Calculated properties

AgMgCdInTe4 in I-4 by DD-RSH-CAM with spin-orbit coupling => calculated Eg^dir − Eg (DD-RSH-CAM) 0.00 eV
Cs3Y3HgCd2Se9 in Cmcm by r2SCAN+rVV10 => shear modulus 18 GPa, elastic modulus (E) 44 GPa
K3U4O12 in Im-3m by r2SCAN+rVV10 (remark: the magnetic order is undecided) => total magnetic moment per atom 0.00 Bohr magnetons per atom
BaAl(BO3)F2 in P-62c by an estimate of Ce³⁺'s light (r2SCAN+U ΔSCF and a learned potential's force constants) => Ce(III) luminescence Stokes shift (est.) 0.89 eV, estimated FWHM of each of the two Ce³⁺ emission bands at 300 K 369 meV
ZnTeF6 in R-3 by r2SCAN+rVV10 => bulk modulus 31 GPa
TiGeO4 in Cmmm, Mn on Ti's site by derived from HSE06, and from the study of a defect (r2SCAN, against HSE06's band edges) => energy separation between the manganese acceptor level and the closer band edge 0.44 eV
Nb3Ni2Si in Fd-3m, (111) surface, no spin by DFT-r2SCAN => surface formation energy 2.64 J/m²
ZnAl4S7 in Pmn21 by r2SCAN+rVV10 => bulk modulus 29 GPa
Ca8Y in I4/mmm, (110) surface by DFT-r2SCAN => surface formation energy 0.45 J/m²
Th2FeB10 in Pbam by DFT-r2SCAN => total magnetic moment per atom 0.00 Bohr magnetons per atom
ZnPbSb2 in I-42d by DFT-HSE06 => calculated VBM–CBM gap 0.00 eV
Ni2V4O9 in P-3c1 by DFT-HSE06 => E_form -2.35 eV atom⁻¹